DFT results

| compound | space group | system | functional | result |
|---|---|---|---|---|
| PtLuCd2 | Cmcm, orthorhombic | lattice parameters set to Cd2LaPt values | DFT (r2SCAN) | density of states within about 0.2 eV of the Fermi level 0.451 states/eV per atom |
| CuNiF6 | R-3, rhombohedral | - | DFT-PBEsol | density of states within about 0.2 eV of the Fermi level 0.432 states/eV per atom; spin polarisation near the Fermi level -99.61 %; largest spin moment on one atom 0.748 μB |